DFT results

HSE predicts that Rb2MgGeTe4 (I-42m) has a largest eigenvalue of the κl tensor at 300 K (HSE06 + BTE) of 1.30 W/m·K.
HSE gives MgNi2F6 (P-31m) (temperature: 300) (remark: without scattering by spins) a largest eigenvalue of the κl tensor at 300 K (HSE06 + BTE) of 10.15 W/m·K, an average isotopically pure lattice thermal conductivity at 300 K (BTE, HSE06) of 9.55 W/m·K, a κph(300 K) along a from HSE06 Boltzmann transport calculations of 10.15 W/m·K, a BTE-calculated LTC along the b axis at 300 K using HSE06 of 10.15 W/m·K and a HSE06 lattice thermal conductivity κ_lat in the c direction at 300 K from the phonon Boltzmann equation of 7.93 W/m·K.
HSE gives CuGaSeS (I212121) a largest eigenvalue of the κl tensor at 300 K (HSE06 + BTE) of 6.81 W/m·K.
HSE gives HgZn2S3 (Cc) (temperature: 300) a largest eigenvalue of the κl tensor at 300 K (HSE06 + BTE) of 3.50 W/m·K, an average isotopically pure lattice thermal conductivity at 300 K (BTE, HSE06) of 3.19 W/m·K, a relative contribution of four-phonon processes to the scattering of heat-carrying modes at 300 K, from the Boltzmann transport equation with HSE06 of 21.6 %, a phonon MFP at 50% of cumulative κL at 300 K from the HSE06 Boltzmann transport equation of 132.5 nm, a κph(300 K) along a from HSE06 Boltzmann transport calculations of 3.25 W/m·K and a BTE-calculated LTC along the b axis at 300 K using HSE06 of 2.81 W/m·K.
HSE predicts that GeAsN3 (P21) has a largest eigenvalue of the κl tensor at 300 K (HSE06 + BTE) of 50.26 W/m·K and an increase in lattice thermal conductivity on isotopic purification at 300 K (HSE06) of 3.2 %.
HSE predicts that sulvanite Cu3NbTe4 (P-43m) (temperature: 300) has a largest eigenvalue of the κl tensor at 300 K (HSE06 + BTE) of 4.35 W/m·K, an average isotopically pure lattice thermal conductivity at 300 K (BTE, HSE06) of 4.42 W/m·K, a relative contribution of four-phonon processes to the scattering of heat-carrying modes at 300 K, from the Boltzmann transport equation with HSE06 of 11.1 %, a phonon MFP at 50% of cumulative κL at 300 K from the HSE06 Boltzmann transport equation of 79.1 nm, a κph(300 K) along a from HSE06 Boltzmann transport calculations of 4.35 W/m·K and a BTE-calculated LTC along the b axis at 300 K using HSE06 of 4.35 W/m·K.
HSE predicts that CaMg(AsO4)F (C2/c) (temperature: 300) has a largest eigenvalue of the κl tensor at 300 K (HSE06 + BTE) of 2.37 W/m·K, an average isotopically pure lattice thermal conductivity at 300 K (BTE, HSE06) of 2.10 W/m·K, a relative contribution of four-phonon processes to the scattering of heat-carrying modes at 300 K, from the Boltzmann transport equation with HSE06 of 17.6 %, a phonon MFP at 50% of cumulative κL at 300 K from the HSE06 Boltzmann transport equation of 2.6 nm, a κph(300 K) along a from HSE06 Boltzmann transport calculations of 2.22 W/m·K and a BTE-calculated LTC along the b axis at 300 K using HSE06 of 2.01 W/m·K.
HSE predicts that Y3GaO6 (Cmc21) (temperature: 300) has a largest eigenvalue of the κl tensor at 300 K (HSE06 + BTE) of 6.17 W/m·K, an average isotopically pure lattice thermal conductivity at 300 K (BTE, HSE06) of 4.79 W/m·K, a relative contribution of four-phonon processes to the scattering of heat-carrying modes at 300 K, from the Boltzmann transport equation with HSE06 of 5.8 %, a phonon MFP at 50% of cumulative κL at 300 K from the HSE06 Boltzmann transport equation of 36.4 nm, a κph(300 K) along a from HSE06 Boltzmann transport calculations of 4.69 W/m·K and a BTE-calculated LTC along the b axis at 300 K using HSE06 of 3.50 W/m·K.
HSE gives Ti(CO3)2 (titanium(IV) carbonate) (Pa-3) (temperature: 300) a largest eigenvalue of the κl tensor at 300 K (HSE06 + BTE) of 1.40 W/m·K, an average isotopically pure lattice thermal conductivity at 300 K (BTE, HSE06) of 1.40 W/m·K, a relative contribution of four-phonon processes to the scattering of heat-carrying modes at 300 K, from the Boltzmann transport equation with HSE06 of 32.3 %, a phonon MFP at 50% of cumulative κL at 300 K from the HSE06 Boltzmann transport equation of 2.5 nm, a κph(300 K) along a from HSE06 Boltzmann transport calculations of 1.40 W/m·K and a BTE-calculated LTC along the b axis at 300 K using HSE06 of 1.40 W/m·K.
HSE gives Al2Ge2O7 (C2/c) a largest eigenvalue of the κl tensor at 300 K (HSE06 + BTE) of 13.09 W/m·K.
HSE gives Sr2CuAs2O8 (C2/m) (temperature: 300) (remark: without scattering by spins) a largest eigenvalue of the κl tensor at 300 K (HSE06 + BTE) of 8.95 W/m·K, an average isotopically pure lattice thermal conductivity at 300 K (BTE, HSE06) of 7.71 W/m·K, a κph(300 K) along a from HSE06 Boltzmann transport calculations of 5.67 W/m·K, a BTE-calculated LTC along the b axis at 300 K using HSE06 of 8.45 W/m·K and a HSE06 lattice thermal conductivity κ_lat in the c direction at 300 K from the phonon Boltzmann equation of 8.51 W/m·K.
HSE gives SrTeO3 (P21/c) a largest eigenvalue of the κl tensor at 300 K (HSE06 + BTE) of 1.82 W/m·K.
HSE predicts that In2SbAs (P-4m2) (temperature: 300) (remark: without scattering by electrons) has a largest eigenvalue of the κl tensor at 300 K (HSE06 + BTE) of 14.88 W/m·K, an average isotopically pure lattice thermal conductivity at 300 K (BTE, HSE06) of 14.44 W/m·K, a κph(300 K) along a from HSE06 Boltzmann transport calculations of 14.88 W/m·K, a BTE-calculated LTC along the b axis at 300 K using HSE06 of 14.88 W/m·K and a HSE06 lattice thermal conductivity κ_lat in the c direction at 300 K from the phonon Boltzmann equation of 13.42 W/m·K.
HSE predicts that Cu2MgSiSe2S2 (C2) has a largest eigenvalue of the κl tensor at 300 K (HSE06 + BTE) of 4.46 W/m·K.
HSE gives Mg2HgZn2Se5 (I-4m2) (temperature: 300) a largest eigenvalue of the κl tensor at 300 K (HSE06 + BTE) of 3.92 W/m·K, an average isotopically pure lattice thermal conductivity at 300 K (BTE, HSE06) of 3.17 W/m·K, a relative contribution of four-phonon processes to the scattering of heat-carrying modes at 300 K, from the Boltzmann transport equation with HSE06 of 26.0 %, a phonon MFP at 50% of cumulative κL at 300 K from the HSE06 Boltzmann transport equation of 18.8 nm, a κph(300 K) along a from HSE06 Boltzmann transport calculations of 3.92 W/m·K and a BTE-calculated LTC along the b axis at 300 K using HSE06 of 3.92 W/m·K.
HSE gives HfV2O6 (Pbcn) (temperature: 300) (remark: without scattering by spins) a largest eigenvalue of the κl tensor at 300 K (HSE06 + BTE) of 3.58 W/m·K, an average isotopically pure lattice thermal conductivity at 300 K (BTE, HSE06) of 3.16 W/m·K, a κph(300 K) along a from HSE06 Boltzmann transport calculations of 2.84 W/m·K, a BTE-calculated LTC along the b axis at 300 K using HSE06 of 2.99 W/m·K and a HSE06 lattice thermal conductivity κ_lat in the c direction at 300 K from the phonon Boltzmann equation of 3.58 W/m·K.